Computed values

Crystal & Symmetry & System & Method & Remark & Result \\
\hline
Mg3Y3PtGa2 & P31m & neutral yttrium monovacancy, 27-atom cell, from the pure elements & DFT (LDA) & doubtful: it includes the strain energy of another functional's geometry & defect formation energy 3.66 eV \\
La3CuSnSe7 & P63 & Bi substituting for Se (site 1 of 3), 1 in 14 & DD-r2SCANH & - & computed widest gap in the density of states around E_F 1.377 eV; computed HOMO-LUMO energy gap ΔE_HL 0.000 eV; total magnetic moment per cell 1 μB; maximum site-projected spin moment 0.302 μB \\
α-Cs2CdI4 & P2_1/m & neutral iodine monovacancy (3-fold site), 28-atom cell, from the pure elements & DFT-PBEsol & - & defect formation energy 2.62 eV \\
4H-SiC & P63mc & Pb substituting for Si (site 1 of 2), 1 in 36 & PET-OMat-S (machine-learned potential) & - & ΔE_sub 4.91 eV \\